Computed values

Q: What does DFT (r2SCAN) give for Pt at the coincidence boundary between Cu (111) and Ru (0001) (most stable site, one solute atom per 0.72 nm², matched at 13:12 surface cells, rotated by 16.1°, Ru strained by -2.7% and -2.7%) (remark: an idealized interface, with no sites tried inside the Ru)?
A: The nearest Cu neighbor distance of the Pt solute is 2.55 Å, the QTAIM charge of the Pt solute is -0.74 e and the Pt solute Voronoi volume is 12.1 Å³.